Calculated properties

DFT-r2SCAN run on Mg3RuPd2In2Ge [Amm2] finished: average distance d_avg from In to the 4 nearest atoms = 2.765 angstrom
DFT-r2SCAN run on InAlPSb [Cm, no. 8] finished: average distance d_avg from In to the 4 nearest atoms = 2.688 angstrom
DFT-r2SCAN run on InGa4BAs6 [Pm] finished: average distance d_avg from In to the 4 nearest atoms = 2.573 angstrom, average distance d_avg from Ga to the 4 nearest atoms = 2.452 angstrom
DFT-r2SCAN run on Ga₂AlIn₃N₆ [P1, no. 1] finished: average distance d_avg from In to the 4 nearest atoms = 2.150 angstrom
DFT-HSE06 run on InGa₃Se₄Te₄ [P1, no. 1] finished: average distance d_avg from In to the 4 nearest atoms = 2.775 angstrom
DFT-r2SCAN run on Al₃In₃Ga₂P₂As₆ [Cm, no. 8] finished: average distance d_avg from In to the 4 nearest atoms = 2.592 angstrom, average distance d_avg from Al to the 4 nearest atoms = 2.435 angstrom
rev-vdW-DF2 run on H4AlInCl10 [P1] finished: average distance d_avg from In to the 4 nearest atoms = 2.423 angstrom
DFT-r2SCAN run on Al₃InAsSb₃ [Cm, no. 8] finished: average distance d_avg from In to the 4 nearest atoms = 2.774 angstrom, average distance d_avg from Al to the 4 nearest atoms = 2.628 angstrom
DFT-r2SCAN run on AlInGa2PSb3 [Pm] finished: average distance d_avg from In to the 4 nearest atoms = 2.720 angstrom, average distance d_avg from Al to the 4 nearest atoms = 2.621 angstrom
DFT-r2SCAN run on In2Ga2Al3N7 [Cm] finished: average distance d_avg from In to the 4 nearest atoms = 2.142 angstrom, average distance d_avg from Ga to the 4 nearest atoms = 1.963 angstrom